DFT results

| compound | space group | theory | mean distance from the Nb site to its 10 nearest neighbours [Å] |
|---|---|---|---|
| monoclinic NbTiSi4 | C2/m, no. 12 | DFT (LDA) | 2.666 |
| monoclinic W3NbSi8 | C2/m, no. 12 | DFT-PBEsol | 2.638 |
| W2NbSi6 | C2/m | DFT-PBE | 2.668 |
| monoclinic NbMo2GeSi5 | Cm, no. 8 | DFT-r2SCAN | 2.662 |